Simulation summary

cuprous phosphide (Cu₃P) (space group Pm3̄m)
functional: SevenNet-l3i5 (machine-learned potential)
softest optical mode frequency at q = 0 (negative if unstable): -127.3 cm⁻¹